DFT results

According to r²SCAN, a neutral missing iridium atom (site 2 of 2) in a sheet of bismuth iridium niobium sulfide BiIr2NbS8 (36-atom cell, from the pure elements) has an E_form of 4.1 eV.

At the PBEsol level, Li substituting for Mg (site 1 of 2) in Mg4ZnO5 (C2/m) (8.33% Li) (remark: doubtful: the moment doesn't fit the electron count, so bands are partly filled on this k-mesh) shows a calculated widest DOS gap near the Fermi level EF of 3.590 eV and a calculated energy gap between occupied and unoccupied states of 0.000 eV.

At the PBE level, Tl2ClBr (R-3m) (remark: doubtful: it includes the strain energy of another functional's geometry) shows a formation enthalpy of -1.0 eV per atom.

At the PBEsol level, a neutral missing niobium atom (site 2 of 5) in niobium molybdenum nitride Nb7MoN8 (Pmm2) (32-atom cell) shows a density of electronic states g(E) within roughly 0.4 eV on either side of the Fermi level of 0.291 states/eV per atom.

According to PBE, alpha-cristobalite-like carbon dioxide (001) (8.5 Å film) has a surface formation energy of -0.7 J m⁻².

According to MACE-MPA-0 (machine-learned potential), the lithium silver bromide Li2AgBr3 (C2/m) has an average volume per atom of 23 Å³/atom.

At the PBEsol level, an antimony-on-tellurium substitution in orthorhombic iron ditelluride (1 in 16) shows a density of electronic states g(E) within roughly 0.4 eV on either side of the Fermi level of 0.381 states/eV per atom.

As measured, the (110) surface of InSb (F-43m) has an electron affinity of 4.59 eV (single crystal, (110) face, photoelectric threshold minus gap). According to HSE06, a (110)-oriented surface of InSb (indium monoantimonide) (14.1 Å film) has a conduction band minimum below the vacuum level of 3.9 eV.

According to PBE, a (001)-oriented surface of cobalt nickel silicide CoNi2Si6 (Immm) (5.7 Å film) (remark: doubtful: it includes the strain energy of another functional's geometry) has a surface formation energy of 1.5 J m⁻².

At the PBE level, RuSeTe (100) (Pmn2_1) (5.9 Å film) shows a workfunction of 4.8 eV.

At the PBEsol level, the lead cadmium telluride PbCdTe2 (R-3m) shows an average volume per atom of 30 Å³/atom.

At the MACE-MPA-0 (machine-learned potential) level, CsErSe3S (Aem2) (remark: not the ground state) shows a compression modulus of 38 GPa.